| formula | case | functional | remark | initial-state Zn 2p core-level shift (CLS) in binding energy due to the defect for a single atom at 1.9 Å from its centre (lower in value of 2 inequivalent sites there) [eV] | initial-state ΔBE(Zn 2p) due to the defect (single atom, higher ΔBE of 2 site types 1.9 Å from defect center) [eV] | initial-state Zn 2p binding energy shift due to the defect, for a single atom 2.0 Å from the defect centre [eV] | initial-state Zn 2p binding energy shift due to the defect, for a single atom 2.2 Å from the defect centre [eV] | initial-state O 1s binding energy shift due to the defect, for a single atom 2.7 Å from the defect centre [eV] | initial-state O 1s binding energy shift due to the defect, for a single atom 2.9 Å from the defect centre [eV] |
|---|---|---|---|---|---|---|---|---|---|
| amorphous Al₂O₃ film on amorphous InGaZn₄O₇ | O vacancy with added N (charge 0; spin moment 1 μB; 2.2 Å into the amorphous InGaZn4O7 from the interface; nearest its centre are N at 0.0 Å, Zn at 1.9 Å and Zn at 1.9 Å) in a stack | PBEsol on HSE06 geometries | atoms' shifts narrowly missed their lab check; one small model of the interface | 0.10 | 0.33 | 0.08 | 0.64 | 0.16 | 0.19 |